Q: What does PET-MAD-S 1.6 (machine-learned potential) give for RbYF4 [P4/mmm, No. 123]?
A: The volume is 16.2 Å³ per atom.